Relaxed structures from a DFT study of the aqueous equilibrium [CoBr(H2O)5]⁺ + Br⁻ ⇌ [CoBr2(H2O)4] + H2O

They can include metastable forms and fragments. Learned potentials proposed many of the starting structures.

A dissolved species (2 Br, 1 Co, 8 H and 4 O atoms, quartet), relaxed in B3LYP-D4 in a continuum of water:
15
pbc="F F F"
Co -0.043 0.025 0.111
Br 0.752 -1.716 1.835
Br -0.869 1.75 -1.645
O -1.222 1.071 1.569
O -1.737 -1.239 -0.313
O 1.15 -1.018 -1.352
O 1.613 1.337 0.501
H -1.531 -2.187 -0.271
H 1.664 2.03 -0.179
H -1.792 1.726 1.131
H 1.735 -1.649 -0.898
H -1.821 0.504 2.081
H -2.117 -1.09 -1.194
H 2.482 0.905 0.499
H 1.737 -0.448 -1.874

A dissolved species (2 Br, 1 Co, 6 H and 3 O atoms, quartet), relaxed in B3LYP-D4 in a continuum of water:
12
pbc="F F F"
Co -0.2 0.298 -0.053
Br 0.667 2.332 -1.153
Br -2.037 0.268 1.594
O 1.23 0.657 1.616
O 0.969 -1.401 -0.239
O -1.375 -0.341 -1.709
H 0.738 0.761 2.447
H 0.546 -2.204 -0.583
H -2.308 -0.503 -1.493
H 1.483 -1.669 0.541
H 1.675 1.51 1.479
H -1.388 0.292 -2.446

A dissolved species (2 Br, 1 Co, 4 H and 2 O atoms, quartet), relaxed in B3LYP-D4 in a continuum of water:
9
pbc="F F F"
Co -0.434 -0.415 -0.478
Br 0.064 -2.749 -0.809
Br -2.279 0.595 -1.653
O 1.25 0.627 -1.025
O -0.806 -0.177 1.528
H 2.088 0.343 -0.618
H -0.145 -0.552 2.136
H -0.955 0.735 1.832
H 1.217 1.592 -0.913

A dissolved species (2 Br, 1 Co, 8 H and 4 O atoms, quartet), relaxed in B3LYP-D4 in a continuum of water:
15
pbc="F F F"
Co -0.003 0.197 0.024
Br 0.638 -1.441 1.95
Br -0.644 1.763 -1.9
O -1.23 1.245 1.436
O -1.701 -1.05 -0.459
O 1.276 -0.893 -1.334
O 1.686 1.387 0.596
H -1.613 -1.956 -0.117
H 2.275 1.627 -0.138
H -2.142 1.393 1.135
H 0.918 -0.974 -2.233
H -1.307 0.742 2.264
H -1.863 -1.144 -1.412
H 2.242 0.906 1.231
H 1.467 -1.801 -1.044

A dissolved species with 12 outer waters (2 Br, 1 Co, 32 H and 16 O atoms, quartet), relaxed in B3LYP-D4 in a continuum of water:
51
pbc="F F F"
Co -0.443 0.567 1.114
Br 0.683 -1.207 2.846
Br -1.696 2.283 -0.578
O -1.306 1.488 2.778
O -2.034 -0.838 0.91
O 0.585 -0.284 -0.529
O 1.156 2.009 1.219
H -1.763 -1.798 0.941
H 1.474 2.179 0.305
H -1.609 2.42 2.649
H 1.16 -1.067 -0.324
H -2.083 0.976 3.109
H -2.577 -0.74 0.092
H 1.95 1.641 1.674
H 1.185 0.391 -0.939
O -0.96 -1.392 -2.505
H -1.889 -1.194 -2.266
H -0.436 -0.923 -1.811
O 2.213 -2.366 0.086
H 1.955 -2.341 1.028
H 3.06 -1.853 0.045
O 0.262 2.517 -3.341
H 0.066 1.691 -3.849
H -0.438 2.552 -2.659
O -2.106 4.046 2.207
H -2.027 3.866 1.248
H -1.42 4.705 2.394
O 3.31 0.663 2.296
H 2.718 -0.013 2.693
H 3.857 0.995 3.025
O 4.35 -0.668 0.087
H 4.096 -0.162 0.893
H 5.22 -1.045 0.288
O -1.257 -3.405 1.066
H -0.774 -3.584 0.219
H -0.553 -3.238 1.717
O 0.119 -3.708 -1.296
H -0.307 -2.987 -1.81
H 0.942 -3.304 -0.952
O 2.034 1.806 -1.434
H 1.507 2.113 -2.22
H 2.951 1.709 -1.729
O -3.379 -0.418 -1.451
H -3.203 0.545 -1.437
H -4.34 -0.515 -1.545
O -0.327 0.173 -4.668
H 0.444 -0.222 -5.102
H -0.55 -0.445 -3.927
O -3.434 -0.18 3.198
H -3.057 -0.568 2.374
H -3.327 -0.867 3.874
